Calculated properties

We ran r2SCAN on an In atom (with a share of the trapped electrons; neighbours O at 2.05, 2.10, 2.15 and 2.22 Å; nearest metal In at 2.81 Å; 5.82 Å from the defect) at an O vacancy holding one H (charge -1; as H on metal; the missing O was bonded to 2 Ga and 1 Zn; nearest metals Ga at 1.8 Å, Zn at 2.0 Å, Ga at 2.8 Å, Zn at 3.1 Å and Zn at 3.6 Å) in low-density amorphous InGaZnO$_{4}$ (5.24 g/cm³) (remark: such values missed their lab check, which had only other elements; a learned potential made the glass; it may ionize in a larger cell; metals trap two of the electrons, and in HSE06 such forms are almost never as stable as charge +1; the sign means little, as η is near 1) and found that its C_Q(¹¹⁵In) is -187 MHz and its η (EFG) is 0.97.